Calculated properties

Calculations on Sc5AsTe5 in C2/m, no. 12 with r²SCAN+rVV10 yield a stiffness matrix element C11 of 120 GPa, a stiffness matrix element C12 of 20.7 GPa, a stiffness matrix element C13 of 35.8 GPa, a stiffness matrix element C22 of 152 GPa, a stiffness matrix element C23 of 22.2 GPa and a stiffness matrix element C33 of 119 GPa.

With r²SCAN+U, we obtain for K2MnP2O7 in P21/c a stiffness matrix element C11 of 129 GPa, a stiffness matrix element C12 of 49.7 GPa, a stiffness matrix element C13 of 32.1 GPa, a stiffness matrix element C22 of 112 GPa, a stiffness matrix element C23 of 22.3 GPa and a stiffness matrix element C33 of 110 GPa.

Calculations on YRu2Ge2B in P4/mmm, no. 123 with DFT-r2SCAN yield a stiffness matrix element C11 of 366 GPa, a stiffness matrix element C12 of 110 GPa, a stiffness matrix element C13 of 77.9 GPa, a stiffness matrix element C33 of 294 GPa, a stiffness matrix element C44 of 46.0 GPa and a stiffness matrix element C66 of 117 GPa.

Calculations on Mg2PtGa6 in C2/m with DFT-r2SCAN yield a stiffness matrix element C46 of -5.8 GPa.

With DFT-r2SCAN, we obtain for GdCrB4 in Pbam a stiffness matrix element C11 of 503 GPa, a stiffness matrix element C12 of 56.7 GPa, a stiffness matrix element C13 of 71.4 GPa, a stiffness matrix element C22 of 501 GPa, a stiffness matrix element C23 of 78.2 GPa and a stiffness matrix element C33 of 383 GPa.

Calculations on Sc5Se4S in I4/m with DFT-r2SCAN yield a stiffness matrix element C11 of 166 GPa, a stiffness matrix element C12 of 51.1 GPa, a stiffness matrix element C13 of 32.8 GPa, a stiffness matrix element C33 of 212 GPa, a stiffness matrix element C44 of 35.9 GPa and a stiffness matrix element C66 of 44.8 GPa.

Calculations on ZrAuZn11 in C2/m with DFT-r2SCAN yield a stiffness matrix element C11 of 162 GPa, a stiffness matrix element C12 of 76.9 GPa, a stiffness matrix element C13 of 83.9 GPa, a stiffness matrix element C22 of 181 GPa, a stiffness matrix element C23 of 83.3 GPa and a stiffness matrix element C33 of 176 GPa.

With DFT-r2SCAN, we obtain for Sc6CoBi2 in P-62m, no. 189 a stiffness matrix element C11 of 129 GPa, a stiffness matrix element C12 of 49.0 GPa, a stiffness matrix element C13 of 47.2 GPa, a stiffness matrix element C33 of 107 GPa and a stiffness matrix element C44 of 52.0 GPa.

With DFT-r2SCAN, we obtain for Gd3Lu5O12 in P1, no. 1 a stiffness matrix element C45 of 9.2 GPa, a stiffness matrix element C46 of 0.3 GPa and a stiffness matrix element C56 of 0.0 GPa.

Calculations on Rb2BeO2 in C2/m, no. 12 with DFT-r2SCAN (remark: elastically unstable) yield a stiffness matrix element C11 of 42.9 GPa, a stiffness matrix element C12 of 11.8 GPa, a stiffness matrix element C13 of 12.0 GPa, a stiffness matrix element C22 of 56.6 GPa, a stiffness matrix element C23 of 27.5 GPa and a stiffness matrix element C33 of 46.1 GPa.

Calculations on β-LiAlH4 with r²SCAN+rVV10 yield a stiffness matrix element C16 of 2.3 GPa.

With r²SCAN+rVV10, we obtain for Ca2SiSe4 in Pnma, no. 62 a stiffness matrix element C44 of 20.1 GPa, a stiffness matrix element C55 of 19.4 GPa and a stiffness matrix element C66 of 14.4 GPa.

Calculations on LaAg4Al in Cmmm with DFT-r2SCAN yield a stiffness matrix element C11 of 136 GPa, a stiffness matrix element C12 of 57.3 GPa, a stiffness matrix element C13 of 66.7 GPa, a stiffness matrix element C22 of 132 GPa, a stiffness matrix element C23 of 63.0 GPa and a stiffness matrix element C33 of 146 GPa.

With DFT-r2SCAN, we obtain for URe2 in Cmcm a stiffness matrix element C44 of 9.3 GPa, a stiffness matrix element C55 of 31.1 GPa and a stiffness matrix element C66 of 45.6 GPa.

Calculations on Ba5Au2Zn in I4/mcm, no. 140 with DFT-r2SCAN yield a stiffness matrix element C11 of 26.9 GPa, a stiffness matrix element C12 of 17.8 GPa, a stiffness matrix element C13 of 16.2 GPa, a stiffness matrix element C33 of 26.0 GPa, a stiffness matrix element C44 of 5.9 GPa and a stiffness matrix element C66 of 7.5 GPa.

Calculations on La2N2Te in C2/c, no. 15 with DFT-r2SCAN yield a stiffness matrix element C46 of -11.9 GPa.

Calculations on Na2ZrGe2O7 in P-1 with DFT-r2SCAN yield a stiffness matrix element C11 of 165 GPa, a stiffness matrix element C12 of 67.2 GPa, a stiffness matrix element C13 of 40.3 GPa, a stiffness matrix element C22 of 121 GPa, a stiffness matrix element C23 of 44.5 GPa and a stiffness matrix element C33 of 139 GPa.

With DFT-r2SCAN, we obtain for ZnAlAsS in R3m, no. 160 a stiffness matrix element C11 of 135 GPa, a stiffness matrix element C12 of 46.6 GPa, a stiffness matrix element C13 of 39.1 GPa, a stiffness matrix element C33 of 149 GPa, a stiffness matrix element C44 of 35.3 GPa and a stiffness matrix element C14 of -13.0 GPa.

Calculations on Ti3TaC2 in R-3m with DFT-r2SCAN yield a stiffness matrix element C11 of 339 GPa, a stiffness matrix element C12 of 103 GPa, a stiffness matrix element C13 of 85.9 GPa, a stiffness matrix element C33 of 289 GPa, a stiffness matrix element C44 of 15.4 GPa and a stiffness matrix element C14 of 42.1 GPa.

With DFT-r2SCAN, we obtain for Pd7AuGe2 in I4/mmm a stiffness matrix element C11 of 210 GPa, a stiffness matrix element C12 of 141 GPa, a stiffness matrix element C13 of 136 GPa, a stiffness matrix element C33 of 211 GPa, a stiffness matrix element C44 of 52.0 GPa and a stiffness matrix element C66 of 67.7 GPa.

Calculations on LiSrC3O3N3 in C2/c with DFT-r2SCAN yield a stiffness matrix element C44 of 15.3 GPa, a stiffness matrix element C55 of 21.6 GPa, a stiffness matrix element C66 of 48.5 GPa, a stiffness matrix element C15 of 20.3 GPa, a stiffness matrix element C25 of 5.3 GPa and a stiffness matrix element C35 of -0.3 GPa.

With r²SCAN+rVV10, we obtain for CuC2O2N2H10Cl2 in P-1 a stiffness matrix element C24 of -7.3 GPa, a stiffness matrix element C25 of -4.3 GPa, a stiffness matrix element C26 of 3.1 GPa, a stiffness matrix element C34 of -6.4 GPa, a stiffness matrix element C35 of 4.8 GPa and a stiffness matrix element C36 of -0.5 GPa.

With r²SCAN+U, we obtain for SrV4O8 in C2/m, no. 12 a stiffness matrix element C46 of 2.7 GPa.

With DFT-r2SCAN, we obtain for Sr4Zr4O11 in P1, no. 1 a stiffness matrix element C44 of 84.6 GPa, a stiffness matrix element C55 of 80.6 GPa, a stiffness matrix element C66 of 77.8 GPa, a stiffness matrix element C14 of 2.2 GPa, a stiffness matrix element C15 of 0.7 GPa and a stiffness matrix element C16 of 18.7 GPa.

Calculations on L21 Cu2MnIn with DFT-r2SCAN yield a stiffness matrix element C11 of 125 GPa, a stiffness matrix element C12 of 105 GPa and a stiffness matrix element C44 of 81.3 GPa.

Calculations on Co13Ni2 in P-1, no. 2 with DFT-r2SCAN yield a stiffness matrix element C11 of 332 GPa, a stiffness matrix element C12 of 129 GPa, a stiffness matrix element C13 of 160 GPa, a stiffness matrix element C22 of 410 GPa, a stiffness matrix element C23 of 77.9 GPa and a stiffness matrix element C33 of 375 GPa.

Calculations on TiV in Pm, no. 6 with DFT-r2SCAN yield a stiffness matrix element C44 of 43.6 GPa, a stiffness matrix element C55 of 46.2 GPa, a stiffness matrix element C66 of 41.3 GPa, a stiffness matrix element C15 of -12.0 GPa, a stiffness matrix element C25 of 2.5 GPa and a stiffness matrix element C35 of -1.9 GPa.

With DFT-r2SCAN, we obtain for ScSi3 in Cmcm, no. 63 a stiffness matrix element C11 of 180 GPa, a stiffness matrix element C12 of 53.4 GPa, a stiffness matrix element C13 of 69.3 GPa, a stiffness matrix element C22 of 149 GPa, a stiffness matrix element C23 of 48.2 GPa and a stiffness matrix element C33 of 215 GPa.

Calculations on MnFeSn in Cmcm, no. 63 with DFT-r2SCAN yield a stiffness matrix element C44 of 36.0 GPa, a stiffness matrix element C55 of 51.6 GPa and a stiffness matrix element C66 of 64.4 GPa.

With DFT-r2SCAN, we obtain for Mg6AgGa2 in C2/m, no. 12 a stiffness matrix element C46 of -10.9 GPa.

Calculations on Nb3AlB4 in Pmmm, no. 47 with DFT-r2SCAN yield a stiffness matrix element C44 of 132 GPa, a stiffness matrix element C55 of 91.1 GPa and a stiffness matrix element C66 of 202 GPa.

With DFT-r2SCAN, we obtain for TaNb5C6 in C2/m, no. 12 a stiffness matrix element C46 of 46.0 GPa.